crystal & space group & case & theory & result \\
\hline
BaMgAg$_{2}$In & I-4m2, #119 & - & DFT (LDA) & density of states within about 0.4 eV of the Fermi level 0.577 states/eV per atom \\
CuSbSe & P2$_{1}$3, #198 & $\mathrm{Mn_{Sb}}$ defect, 1 in 8 & DFT-PBEsol & density of states within about 0.4 eV of the Fermi level 0.397 states/eV per atom; spin polarisation near the Fermi level -6.18 %; net spin moment of the cell 4.637 μB; largest spin moment on one atom 4.241 μB \\
NiCu$_{2}$Si & I-4m2, #119 & $\mathrm{Va_{Cu}}^{0}$ defect (site 2 of 2), 32-atom cell & DFT-r2SCAN & density of states within about 0.4 eV of the Fermi level 0.424 states/eV per atom \\
FeAl$_{3}$Si$_{2}$ & I4cm, #108 & $\mathrm{Co_{Fe}}$ defect, 1 in 4 & DFT-HSE06 & density of states within about 0.4 eV of the Fermi level 0.178 states/eV per atom \\
CaRuBN & P4/nmm, #129 & $\mathrm{Ir_{Ru}}$ defect, 12.5% Ir & DFT-r2SCAN & density of states within about 0.4 eV of the Fermi level 0.457 states/eV per atom \\
MgCu$_{2}$SnTe$_{4}$ & P-42m, #111 & $\mathrm{Va_{Cu}}^{0}$ defect, 32-atom cell & DFT-HSE06 & density of states within about 0.4 eV of the Fermi level 0.324 states/eV per atom \\
MoIr2Rh & Cmcm & - & DFT-HSE06 & density of states within about 0.4 eV of the Fermi level 0.524 states/eV per atom \\
TaCoNiSi$_{3}$ & R3m, #160 & $\mathrm{In_{Si}}$ defect (next to 3 Co and 1 Ni), 1 in 12 & vdW-DF-cx & density of states within about 0.4 eV of the Fermi level 0.255 states/eV per atom \\
Ag$_{6}$InAl & R-3, #148 & $\mathrm{In_{Al}}^{0}$ defect, 32-atom cell & DFT-HSE06 & density of states within about 0.4 eV of the Fermi level 0.233 states/eV per atom \\
Hf$_{2}$TaSnS$_{8}$ & P3m1, #156 & $\mathrm{Ti_{Hf}}$ defect (site 2 of 2), 1 in 8 & HSE06+D3(BJ) & density of states within about 0.4 eV of the Fermi level 0.158 states/eV per atom \\
B2 cobalt aluminide & Pm-3m, #221 & - & DFT (LDA) & density of states within about 0.4 eV of the Fermi level 0.486 states/eV per atom \\
Ti$_{6}$Pb$_{2}$O & P-3m1, #164 & $\mathrm{Ge_{Pb}}$ defect, 1 in 6 & DFT-r2SCAN & density of states within about 0.4 eV of the Fermi level 0.907 states/eV per atom \\
Co$_{2}$AgCu & I4/mmm, #139 & $\mathrm{Va_{Co}}^{0}$ defect, 36-atom cell & BEEF-vdW & density of states within about 0.4 eV of the Fermi level 1.056 states/eV per atom; spin polarisation near the Fermi level -72.61 %; net spin moment of the cell 28.93 μB; largest spin moment on one atom 1.776 μB \\
Rh$_{5}$NiIn$_{6}$ & P2/m, #10 & - & TM & density of states within about 0.4 eV of the Fermi level 0.433 states/eV per atom \\
Hf3TaPt4Si4 & Pm & - & DFT-HSE06 & density of states within about 0.4 eV of the Fermi level 0.295 states/eV per atom; energy of mixing from HfPtSi and TaPtSi in the Pnma structure 7.887 meV/atom \\
β′-Mg$_{9}$Si$_{5}$ & - & - & optB88-vdW & density of states within about 0.4 eV of the Fermi level 0.086 states/eV per atom \\